{"formula": "ordered Cd₀.₅Zn₀.₅O", "sg": "No. 31", "case": "Cu substituting for Zn, 1 in every 8 substituted", "xc": "PBE+U", "net magnetic moment of the simulation cell (spin only) [Bohr magnetons]": 1, "maximum spin magnetic moment on a single atom [Bohr magnetons]": 0.731}
{"formula": "GaAlGeO₅", "sg": "No. 7", "case": "neutral Al-site vacancy (5-fold site), periodic cell with 32 atoms", "xc": "r2SCAN", "net magnetic moment of the simulation cell (spin only) [Bohr magnetons]": 3, "maximum spin magnetic moment on a single atom [Bohr magnetons]": 0.564}
{"formula": "CuAu-ordered GaP₀.₅As₀.₅", "sg": "No. 115", "case": "neutral P interstitial, periodic cell with 32 atoms", "xc": "LDA", "net magnetic moment of the simulation cell (spin only) [Bohr magnetons]": 0.926, "maximum spin magnetic moment on a single atom [Bohr magnetons]": 0.274}
{"formula": "ordered Zn₀.₂₅Cd₀.₇₅S", "sg": "No. 215", "case": "neutral Zn-site vacancy, periodic cell with 32 atoms", "xc": "LDA", "net magnetic moment of the simulation cell (spin only) [Bohr magnetons]": 0.000, "maximum spin magnetic moment on a single atom [Bohr magnetons]": 0.000}
{"formula": "ZnSiO₃", "sg": "No. 44", "case": "N substituting for O (site 3 of 4), 1 in every 30 substituted", "xc": "LDA", "net magnetic moment of the simulation cell (spin only) [Bohr magnetons]": 1, "maximum spin magnetic moment on a single atom [Bohr magnetons]": 0.450}
{"formula": "Fe₃CoF₈", "sg": "No. 65", "case": "neutral H interstitial, periodic cell with 24 atoms", "xc": "MS2", "remark": "doubtful: the moment doesn't fit the electron count, so bands are partly filled on this k-mesh", "net magnetic moment of the simulation cell (spin only) [Bohr magnetons]": 2.799, "maximum spin magnetic moment on a single atom [Bohr magnetons]": 3.651}
{"formula": "Cs₂PtC₂", "sg": "No. 164", "case": "Ir substituting for Pt, 1 in every 6 substituted", "xc": "r2SCAN", "remark": "doubtful", "net magnetic moment of the simulation cell (spin only) [Bohr magnetons]": 0.999, "maximum spin magnetic moment on a single atom [Bohr magnetons]": 0.570}
{"formula": "SrTiO₂Se", "sg": "No. 99", "case": "neutral O-site vacancy, periodic cell with 30 atoms", "xc": "PBEsol", "remark": "doubtful: the moment doesn't fit the electron count, so bands are partly filled on this k-mesh", "net magnetic moment of the simulation cell (spin only) [Bohr magnetons]": 1.487, "maximum spin magnetic moment on a single atom [Bohr magnetons]": 0.172}
{"formula": "WVS2Se2", "sg": "P3m1", "case": "Sb substituting for W, 1 in 4", "xc": "HSE06", "net magnetic moment of the simulation cell (spin only) [Bohr magnetons]": 3.062, "maximum spin magnetic moment on a single atom [Bohr magnetons]": 1.120}
{"formula": "Cd2Zn3S4Se", "sg": "R3m", "case": "As substituting for S (site 1 of 4), 6.25% As", "xc": "r2SCAN", "remark": "doubtful: the moment doesn't fit the electron count, so bands are partly filled on this k-mesh", "net magnetic moment of the simulation cell (spin only) [Bohr magnetons]": 0.778, "maximum spin magnetic moment on a single atom [Bohr magnetons]": 0.202}
{"formula": "LiMg₆MnO₈", "sg": "No. 123", "case": "H substituting for O (next to 6 Mg), 1 in every 16 substituted", "xc": "HSE06", "net magnetic moment of the simulation cell (spin only) [Bohr magnetons]": 9, "maximum spin magnetic moment on a single atom [Bohr magnetons]": 3.788}
{"formula": "ordered Zr₀.₂₅Ti₀.₇₅O₂", "sg": "No. 65", "case": "neutral Ti-site vacancy (site 2 of 2), periodic cell with 24 atoms", "xc": "PBE", "remark": "doubtful: the moment doesn't fit the electron count, so bands are partly filled on this k-mesh", "net magnetic moment of the simulation cell (spin only) [Bohr magnetons]": 3.66, "maximum spin magnetic moment on a single atom [Bohr magnetons]": 0.948}
{"formula": "ZnAl2O4", "sg": "I41/amd", "case": "Hg substituting for Al, 1 in 8", "xc": "PBEsol", "remark": "doubtful", "net magnetic moment of the simulation cell (spin only) [Bohr magnetons]": 0.498, "maximum spin magnetic moment on a single atom [Bohr magnetons]": 0.092}
{"formula": "ordered Sc₀.₅In₀.₅N", "sg": "No. 123", "case": "C substituting for N (next to 2 In and 4 Sc), 1 in every 16 substituted", "xc": "PBE", "remark": "doubtful", "net magnetic moment of the simulation cell (spin only) [Bohr magnetons]": 0.115, "maximum spin magnetic moment on a single atom [Bohr magnetons]": 0.035}
{"formula": "InAlPAs", "sg": "R3m", "case": "neutral As interstitial, 28-atom cell", "xc": "PBE", "net magnetic moment of the simulation cell (spin only) [Bohr magnetons]": 0.958, "maximum spin magnetic moment on a single atom [Bohr magnetons]": 0.147}
{"formula": "ordered Ge₀.₅Si₀.₅O₂", "sg": "No. 31", "case": "N substituting for O (next to 1 Ge and 2 Si), x_N = 12.5%", "xc": "LDA", "net magnetic moment of the simulation cell (spin only) [Bohr magnetons]": 0.997, "maximum spin magnetic moment on a single atom [Bohr magnetons]": 0.298}
{"formula": "Na3As-type Na₃Sb", "case": "neutral Na-site vacancy (11-fold site), periodic cell with 24 atoms", "xc": "LDA", "remark": "doubtful", "net magnetic moment of the simulation cell (spin only) [Bohr magnetons]": 0.000, "maximum spin magnetic moment on a single atom [Bohr magnetons]": 0.000}
{"formula": "ZrTiS4", "sg": "P-3m1", "case": "neutral Ti vacancy, 24-atom cell", "xc": "vdW-DF-C09", "remark": "doubtful: the moment doesn't fit the electron count, so bands are partly filled on this k-mesh", "net magnetic moment of the simulation cell (spin only) [Bohr magnetons]": 0.988, "maximum spin magnetic moment on a single atom [Bohr magnetons]": 0.162}
{"formula": "SiO₂", "sg": "No. 5", "case": "Ga substituting for Si (site 3 of 3), 1 in every 8 substituted", "xc": "r2SCAN", "net magnetic moment of the simulation cell (spin only) [Bohr magnetons]": 1, "maximum spin magnetic moment on a single atom [Bohr magnetons]": 0.185}
{"formula": "AlP", "sg": "No. 119", "case": "neutral Al-site vacancy, 32-atom simulation cell, -2% equibiaxial strain parallel to (001)", "xc": "PBEsol", "remark": "doubtful", "net magnetic moment of the simulation cell (spin only) [Bohr magnetons]": 0.408, "maximum spin magnetic moment on a single atom [Bohr magnetons]": 0.029}
{"formula": "zinc-blende BeS", "sg": "F-43m", "case": "As substituting for S, 3.7% As", "xc": "r2SCAN", "net magnetic moment of the simulation cell (spin only) [Bohr magnetons]": 1, "maximum spin magnetic moment on a single atom [Bohr magnetons]": 0.186}
{"formula": "GaSc₃O₆", "sg": "No. 148", "case": "Cd substituting for Sc (site 1 of 2), 1 in every 12 substituted", "xc": "r2SCAN", "net magnetic moment of the simulation cell (spin only) [Bohr magnetons]": 1, "maximum spin magnetic moment on a single atom [Bohr magnetons]": 0.106}
{"formula": "VCoSi", "sg": "F-43m", "case": "neutral Si-on-V antisite, 24-atom cell", "xc": "PBE", "remark": "doubtful: the moment doesn't fit the electron count, so bands are partly filled on this k-mesh", "net magnetic moment of the simulation cell (spin only) [Bohr magnetons]": 0.883, "maximum spin magnetic moment on a single atom [Bohr magnetons]": 0.058}
{"formula": "rosiaite-type CaSb₂O₆", "case": "N substituting for O, x_N = 16.7%", "xc": "r2SCAN", "net magnetic moment of the simulation cell (spin only) [Bohr magnetons]": 1}